First-principles data

B2GP-PLYP-D3(BJ)//ωB97X-D3(BJ) run on gas-phase dissociation InMe3(NH3) → InMe2(NH3) + CH3 (remark: not checked against measurements) finished: bond dissociation energy at 0 K = 2.78 eV
B2GP-PLYP-D3(BJ)//ωB97X-D3(BJ) run on dissociation of CF3NF2 into NF2CF2 and F in the gas phase, parent molecule: pentafluoromethylamine (remark: not checked against measurements) finished: bond dissociation energy at 0 K = 5.27 eV
B2GP-PLYP-D3(BJ)//ωB97X-D3(BJ) run on dissociation of ScI2(OH) into ScI(OH) and I in the gas phase (remark: not checked against measurements) finished: bond dissociation energy at 0 K = 3.86 eV
B2GP-PLYP-D3(BJ)//ωB97X-D3(BJ) run on dissociation of SiF2Cl into SiF2 and Cl in the gas phase (remark: not checked against measurements) finished: bond dissociation energy at 0 K = 2.63 eV
ωB97M-V//ωB97X-D3(BJ) run on gas-phase dissociation SiMe2(NMe2) → SiMe(NMe2) + CH3 (remark: not checked against measurements) finished: bond dissociation energy at 0 K = 1.95 eV
r2SCAN-D4//ωB97X-D3(BJ) run on reaction Ru(PH3)(g) → Ru(g) + PH3(g) (remark: not checked against measurements; a species has a lower, rearranged form; an atom's spin-orbit lowering may be too small) finished: bond dissociation energy at 0 K = 1.12 eV
r2SCAN-D4//ωB97X-D3(BJ) run on the gas-phase dissociation CdBr2 → CdBr + Br (remark: not checked against measurements) finished: bond dissociation energy at 0 K = 3.41 eV
PBE0-D3(BJ)//ωB97X-D3(BJ) run on dissociation of CoOBr2 into CoOBr and Br in the gas phase (remark: not checked against measurements; the double hybrid and the other functionals disagree) finished: bond dissociation energy at 0 K = 1.32 eV
ωB97M-V//ωB97X-D3(BJ) run on gas-phase dissociation Rh(CO)(CNMe) → Rh(CNMe) + CO, CNMe: methyl isocyanide (remark: not checked against measurements) finished: bond dissociation energy at 0 K = 1.69 eV
ωB97M-V//ωB97X-D3(BJ) run on the gas-phase dissociation SeMe2 → SeMe + CH3 (remark: not checked against measurements) finished: bond dissociation energy at 0 K = 2.60 eV
CCSD(T)//ωB97X-D3(BJ) run on La(SH)3 → La(SH)2 + SH (gas phase) (remark: not checked against measurements) finished: bond dissociation energy at 0 K = 4.05 eV
r2SCAN-D4//ωB97X-D3(BJ) run on gas-phase dissociation ZnMe(OSiH3) → Zn(OSiH3) + CH3 (remark: not checked against measurements) finished: bond dissociation energy at 0 K = 3.08 eV